- SrCaMg4Si2Sn2 [Amm2]: BEEF-vdW mean atomic volume 25.2 Å³/atom
- ordered PdGe0.5Si0.5 [No. 26], same cell size and shape as Ni2GeSi: HSE06 hybrid DFT calculated VBM–CBM gap 0.00 eV
- AgCuSn [No. 44]: DFT (PBEsol) calculated VBM–CBM gap 0.00 eV
- NbPt2 [No. 71], +2% strain applied along the [010] axis: r2SCAN meta-GGA density of states N(E) averaged over approximately E_F ± 0.2 eV 0.517 states/eV per atom, average Fermi velocity 6.567 10⁵ m/s, strain-induced change in total energy 4.176 meV atom⁻¹, uniaxial stress (+ tensile, − compressive) 4.296 GPa
- PbAs2O6 [No. 162]: DFT (PBEsol) mean atomic volume 12.8 Å³/atom
- SrZn3Al [No. 107]: r2SCAN meta-GGA calculated VBM–CBM gap 0.00 eV
- LiBrF4 [No. 82]: PET-MAD-S 1.6 (machine-learned potential) mean atomic volume 14.8 Å³/atom
- half-Heusler ScPdBi: rSCAN (remark: doubtful: it includes the strain energy of another functional's geometry) E_form -0.92 eV per atom
- Sn6SiO8 [F-43m], at 5 GPa: r2SCAN meta-GGA (remark: without LO-TO splitting) highest-frequency Γ mode without LO–TO splitting 894 cm⁻¹
- LaRu2RhB2 [No. 65]: HSE06 hybrid DFT (remark: doubtful: it includes the strain energy of another functional's geometry) E_form -0.68 eV per atom
- CsHS [No. 11], (010) biaxial strain, ε_∥ = +1%, ε_⊥ = 0: DFT (PBEsol) calculated direct band gap 3.072 eV
- cristobalite-type PNO [No. 24], -1% biaxial strain parallel to (010): r2SCAN meta-GGA maximum distance from O to its first-shell neighbors 1.588 Å, ε_⊥ (normal to the (010) plane) 0.046 %
- InGaZnO4 [No. 160], -4.5% strain along [11-20], no Poisson relaxation: PET-OMat-S (machine-learned potential) strain-induced change in total energy 18.98 meV atom⁻¹, uniaxial stress (+ tensile, − compressive) -11.48 GPa
- ordered ZnSe0.8Te0.2 [No. 119], +2% biaxial strain parallel to (100): HSE06 hybrid DFT frequency of the lowest Γ-point optical mode (negative values denote imaginary frequencies) 48.31 cm⁻¹
- Ba2YZrO6 [C2/m], +2.4% biaxial strain in the (001) plane: MACE-MPA-0 (machine-learned potential) strain-induced change in total energy 9.082 meV atom⁻¹, average in-plane stress (tensile positive) 3.687 GPa
- MgCdHg2Se4 [No. 156]: PET-OMAD-S+D3(BJ) (machine-learned potential) frequency of the lowest Γ-point optical mode (negative values denote imaginary frequencies) 13.22 cm⁻¹
- KMg2Cd2Bi3 [No. 166]: HISS (remark: doubtful: the gap is so narrow that the bands may be inverted) electron effective mass 0.02 m0
- GeInSbSe [No. 156]: HSE06+D3(BJ) electron effective mass 0.08 m0
- SmRh3B [Pm-3m]: PBEsol+SOC magnetic moment 0.94 μB per atom
- Mg2Zn4SeTe5 [No. 156]: PET-OMAD-S (machine-learned potential) (remark: without LO-TO splitting) highest-frequency Γ mode without LO–TO splitting 292 cm⁻¹
- Ga4PN2Sb [P-4m2]: r2SCAN meta-GGA density of states N(E) averaged over approximately E_F ± 0.2 eV 0.243 states/eV per atom
- KSc2FeO6 [No. 148]: DFT (PBEsol) mean atomic volume 12.7 Å³/atom
- Ir2Ni [No. 164]: vdW-DF2 mean atomic volume 14.7 Å³/atom
- TiPt3S6Te2 [No. 156]: HSE06+D3(BJ) magnetic moment 0.03 μB per atom